compound & symmetry & case & method & result & experimental value \\
\hline
Zr4AlC3 & P63/mmc & - & DFT-r2SCAN & ρ 5.81 g/cm³; energy above the convex hull of competing phases 16 meV per atom; cohesive energy (E_coh) 7.04 eV atom⁻¹; DOS at the Fermi level 0.18 per eV per atom & - \\
Ba2(NO3)(OH)3 & P-62m & - & rev-vdW-DF2 & ρ 4.07 g/cm³; energy above the convex hull of competing phases -7 meV per atom & - \\
CaIn2F4 & I4/mmm, tetragonal & - & rev-vdW-DF2 & ρ 4.69 g/cm³; energy above the convex hull of competing phases 0 meV per atom & - \\
Te2SeO7 & Pmn2_1, orthorhombic & - & DFT-r2SCAN & ρ 4.73 g/cm³; energy above the convex hull of competing phases 23 meV per atom; cohesive energy (E_coh) 3.58 eV atom⁻¹ & density = 4.85 g/cm³ (X-ray diffraction) \\
C15 TaV2 & - & - & DFT-r2SCAN & ρ 10.50 g/cm³; energy above the convex hull of competing phases 15 meV per atom; cohesive energy (E_coh) 5.89 eV atom⁻¹; DOS at the Fermi level 1.72 per eV per atom & - \\
HfNb5C6 & C2/m, monoclinic & - & DFT-r2SCAN & ρ 8.66 g/cm³; energy above the convex hull of competing phases 4 meV per atom; cohesive energy (E_coh) 7.74 eV atom⁻¹; DOS at the Fermi level 0.33 per eV per atom & - \\
MnSn2 & I4/mcm, tetragonal & - & DFT-r2SCAN & ρ 7.65 g/cm³; energy above the convex hull of competing phases 48 meV per atom; cohesive energy (E_coh) 3.21 eV atom⁻¹; DOS at the Fermi level 0.36 per eV per atom & - \\
KSn3As3 & Pnma & - & r2SCAN+rVV10 & ρ 5.08 g/cm³; energy above the convex hull of competing phases -30 meV per atom; cohesive energy (E_coh) 3.25 eV atom⁻¹ & - \\
Ag2CdGeTe2Se2 & C2, monoclinic & - & r2SCAN+rVV10 & ρ 5.87 g/cm³; energy above the convex hull of competing phases 33 meV per atom; cohesive energy (E_coh) 3.02 eV atom⁻¹ & - \\
CuTe2 & C2/m, monoclinic & - & r2SCAN+rVV10 & ρ 7.39 g/cm³; energy above the convex hull of competing phases 29 meV per atom; cohesive energy (E_coh) 3.06 eV atom⁻¹; DOS at the Fermi level 0.45 per eV per atom & - \\
Nb5Si3H & I4/mcm & no spin & DFT-r2SCAN & ρ 7.00 g/cm³; cohesive energy (E_coh) 6.09 eV atom⁻¹; DOS at the Fermi level 0.426 per eV per atom & - \\
NiAs-type ScTe & - & - & r2SCAN+D4 & ρ 5.65 g/cm³; energy above the convex hull of competing phases -15 meV per atom; DOS at the Fermi level 0.68 per eV per atom & density = 5.65 g/cm³ (hexagonal, 298 K) \\